Q: What does HSE06 on r2SCAN geometries give for an O atom (bonded to 2 In and 1 Zn; to 3 In and 1 Zn without the defect; 3.54 Å from the defect) at interstitial H (charge +1; as a hydroxyl; nearest metals Zn at 2.4 Å, Ga at 2.5 Å, In at 2.8 Å, In at 2.9 Å and Zn at 2.9 Å) in InGaZnO$_{4}$ with an amorphous structure (remark: such values missed their lab check; a learned potential made the glass; includes a lasting rearrangement of the glass)?
A: The C_Q (e²qQ/h) of ¹⁷O is 2.19 MHz.